DFT results

Formula	Space group	Case	Functional	Remark	Result
ordered LiTa₀.₅Nb₀.₅O₃	R-3	under 3 GPa	PBE	-	atomic volume 10.6 Å3/atom
W₃S₅Se	-	ultrathin sheet, uniaxial ε = +1.5% along the shortest lattice translation	r2SCAN	-	computed band gap 1.73 eV
AgCsF₂	R-3m	-	LDA	-	atomic volume 17.7 Å3/atom
CrTiHf₂N₄	P2/m	+3% isotropic strain within the (100) plane	PBE	-	lattice parameter a 5.178 angstrom; unit-cell edge length b 3.234 angstrom; lattice constant c 5.560 angstrom; density ρ 9.799 g/cm3; mean nearest-neighbour distance 2.204 angstrom; minimum distance from Hf to its nearest neighbors 2.233 angstrom
Ni₆PtFe	P4/mmm	+4.5% isotropic strain within the (001) plane	PBEsol	-	lattice parameter a 3.710 angstrom; lattice constant c 6.656 angstrom; density ρ 10.93 g/cm3; mean nearest-neighbour distance 2.466 angstrom; minimum distance from Pt to its nearest neighbors 2.546 angstrom; distance from Pt to its farthest first-shell neighbor 2.623 angstrom
Mg4SSeTe2	R3m	-	PBE	-	density ρ 3.268 g/cm3; mean nearest-neighbour distance 2.618 angstrom; lattice parameter a 4.356 angstrom; lattice constant c 42.99 angstrom; mean bond length between the Mg site and its 4 nearest neighbours 2.679 angstrom
PtHf₂S₂Se₄	P3m1	-	PET-OMAD-S (machine-learned potential)	doubtful: it includes the strain energy of another functional's geometry	ΔE_f -1.06 eV atom⁻¹
ordered GeS₀.₅Se₀.₅	-	ultrathin sheet	PBE	doubtful: it relaxed to a cell whose proportions differ from the given one's by over 8%	E_vac − E_VBM 5.06 eV